Simulation summary

GaRh6Cr [#123] by DFT-r2SCAN → density of states N(E) averaged over approximately EF ± 0.4 eV 0.915 states/eV per atom, degree of spin polarisation around EF 17.51 %, max. atomic spin moment ms 2.330 μB
Hf2ZrAgN [P4/mmm] by HSE12s → density of states N(E) averaged over approximately EF ± 0.4 eV 0.389 states/eV per atom
Sn2Pt2S3Se5 [P3m1], neutral Sn interstitial, 48-atom cell by rVV10 → density of states N(E) averaged over approximately EF ± 0.4 eV 0.277 states/eV per atom
Ga4Al2P4SbAs [Cmmm] by r2SCAN-L → density of states N(E) averaged over approximately EF ± 0.4 eV 0.446 states/eV per atom